Simulation summary

MACE-MPA-0 (machine-learned potential) predicts that monoclinic V2SnO6 (Cm) (remark: doubtful: the cell and its end members may not have kept one structure) has an energy of mixing from SnO2 and VO2 in the C2/m structure of 20.06 meV/atom.